Simulation summary

Within HSEsol, Mg16Cd7Sb2Te23 in P1 is found to have a theoretical energy gap of 1.74 eV.
Cl on O's site in CaHf2SiO7 in Cmcm was studied in the study of a defect (r2SCAN, against HSE06's band edges, with one trapped carrier's self-interaction removed), where its E_form (mid-gap Fermi level, growth conditions favoring the defect) equals 2.20 eV.